CrP2 (chromium diphosphide), (100) thin film, about 7 Å thick, with Mo for the outermost Cr / WC / work function φ 4.57 eV
Mg3Rh2Y3Zn in P31m, No. 157, hafnium-for-yttrium substitution (Hf_Y), 1 in 9 / GAM / density of states within about 0.4 eV of the Fermi energy 0.670 states/eV per atom
La2Ni2Ga in C2/c, (100) surface, 13.6 Å film / r2SCAN+rVV10 / E_surf 1.08 J m⁻²
CdSnAs2 (cadmium tin arsenide) in P-4m2, No. 115 / DFT (PBEsol) / atomic volume 27.8 A^3/atom
As2BaMnO8 in C2/m, No. 12 / PBEsol+SOC (remark: not the ground state) / largest atomic spin magnetic moment 2.669 Bohr magnetons / highest atom-resolved orbital moment m_L in absolute value 0.024 Bohr magnetons
(100)-oriented GaGePt2Sr surface in P4/nmm, No. 129, 8.6 Å film / DFT (r2SCAN) / density of states within about 0.2 eV of the Fermi energy 0.525 states/eV per atom
Ga7Ni3 in Im-3m, No. 229, neutral interstitial nickel (Ni_i), 40-atom cell / r2SCAN+rVV10 / density of states within about 0.4 eV of the Fermi energy 0.271 states/eV per atom
Al4Ga2N5P in P3m1, No. 156, neutral phosphorus-on-aluminum antisite defect (P_Al) (site 4 of 4), 36-atom cell / DFT (r2SCAN) / mean radial displacement of the defect's first coordination shell (positive outward) 0.113 angstrom / largest atomic shift in the host crystal 0.628 angstrom
La4N2SSe2 in C2/m / DFT (r2SCAN) / cell length a 15.56 angstrom / unit cell dimension b 4.078 angstrom / unit-cell parameter c 7.429 angstrom / volumetric mass density 5.800 g/cc / average nearest-neighbor distance 2.553 angstrom / angle between the a and c axes of the conventional cell 110.0 degrees
Nb4CrN5 in I4/m, (110) surface, 9.7 Å film / DFT (PBEsol) / work function φ 3.43 eV
AlPt5Zn2 in Pbam, No. 55, gold-for-platinum substitution (Au_Pt) (next to 1 Al, 7 Pt and 4 Zn), 1 in 20 / MACE-MPA-0 (machine-learned potential) / ΔE_sub 0.47 eV
Sr3RuC4 in C2/m, (010) surface, 9.4 Å film / DFT (r2SCAN) / work function φ 3.39 eV
Ag8Al in I4/mmm, No. 139 / EAM (force field) / K_0 100 GPa
IrI3 (iridium(III) iodide) in C2/m, No. 12 / r2SCAN+rVV10 / average distance between I and its 2 nearest neighbours 2.671 angstrom
Ca3PBr2Cl in P4/mmm / DFT (PBEsol) / m_h* (harmonic average over directions) 0.387 m_0 / modulus of rigidity (Hill average) 26.68 GPa / Young's modulus E in the Hill approximation 65.80 GPa / highest zone-center phonon frequency of the computed cell 252.2 1/cm / mixing enthalpy with respect to Pm-3m Ca3PBr3 and Pm-3m Ca3PCl3 4.526 meV per atom / Poisson's ratio (Voigt–Reuss–Hill average) 0.233
CrRu2Zn in P4/mmm, No. 123 / PBEsol+DMFT / highest long-lived on-site d-electron moment in the paramagnetic (PM) phase 0.537 Bohr magnetons / largest unscreened (instantaneous) d-shell local moment 2.031 Bohr magnetons
AlGaNb2O8 in P-1 / hybrid DFT (HSE06) / calculated E_g 4.71 eV
AsGeSe, atomically thin sheet / HISS / conduction band minimum below the vacuum level 3.85 eV
GaY3Zn2 in P4/mmm, No. 123, neutral yttrium-on-zinc antisite defect (Y_Zn), 24-atom cell, from the pure elements / DFT (r2SCAN) / formation enthalpy 2.28 eV
MoCo2Al in Fm-3m, neutral Mo-on-Co antisite, 32-atom cell, from the pure elements / DFT (PBEsol) / formation enthalpy 0.42 eV
(10-10)-oriented Au2CuNi3Sn6 surface in P-31m, No. 162, 18.3 Å film / N12 / work function φ 4.18 eV
MoN4V3 in P-6m2, No. 187 / DFT (r2SCAN) / calculated E_g 0.00 eV
ClK2N2 in C2/m, No. 12 / PET-MAD-S 1.6 (machine-learned potential) / atomic volume 23.7 A^3/atom
beta′-Mg9Si5 / DFT (PBEsol) / enthalpy of formation -0.13 eV/atom